When RhZnAl2 in I4/mmm is calculated with DFT-r2SCAN, the shear modulus is 51.9 GPa and the Young's modulus is 140 GPa. When KBaLaSiO5 in Ima2 is calculated with DFT-r2SCAN, the shear modulus is 44 GPa and the Young's modulus is 114 GPa. We ran DFT-r2SCAN on Ag15Pd2Ir15S32 in P2/m, no. 10 and found that its shear modulus is 28 GPa and its Young's modulus is 78 GPa. When CsRbNi9In11 in P-3m1 is calculated with r2SCAN+rVV10, the shear modulus is 30 GPa and the Young's modulus is 73 GPa. When Ga4(OH)8Cl3F in P1, no. 1 is calculated with DFT-r2SCAN, the shear modulus is 20 GPa and the Young's modulus is 53 GPa. We ran DFT-r2SCAN on NbIn4 in Im-3m, no. 229 and found that its shear modulus is 37 GPa and its Young's modulus is 92 GPa. When KNb7Bi2 in P4/nmm, no. 129 is calculated with r2SCAN+rVV10, the shear modulus is 16 GPa and the Young's modulus is 40 GPa. When ScNbC2 in R-3m, no. 166 is calculated with DFT-r2SCAN, the shear modulus is 175 GPa and the Young's modulus is 421 GPa. We ran r2SCAN+rVV10 on wurtzite GeC in P6_3mc, no. 186 and found that its shear modulus is 164 GPa and its Young's modulus is 384 GPa. When LiCu3Si in Cmcm, no. 63 is calculated with DFT-r2SCAN, the shear modulus is 50 GPa and the Young's modulus is 133 GPa. When LiMn2Si2Te6 in P312, no. 149 is calculated with DFT-r2SCAN, the shear modulus is 21 GPa and the Young's modulus is 53 GPa. We ran DFT-r2SCAN on Ta3C2N in P6_3/mmc, no. 194 and found that its shear modulus is 228 GPa and its Young's modulus is 560 GPa. When CeTh6HfO16 in F-43m, no. 216 is calculated with DFT-r2SCAN, the shear modulus is 66 GPa and the Young's modulus is 174 GPa. When PdSe in P4_2/mmc, no. 131 is calculated with DFT-r2SCAN, the shear modulus is 14 GPa and the Young's modulus is 39 GPa. When Fe7Cu6Si3 in P4/mmm, no. 123 is calculated with DFT-r2SCAN, the shear modulus is 62 GPa and the Young's modulus is 166 GPa. When Pd3Pb3Bi4 in P4/m, no. 83 is calculated with DFT-r2SCAN, the shear modulus is 17 GPa and the Young's modulus is 48 GPa.